Simulation summary

Q: What does MACE-MPA-0 (machine-learned potential) give for orthorhombic ZnMoV2 (space group Immm)?
A: The volume is 13.8 Å³ per atom.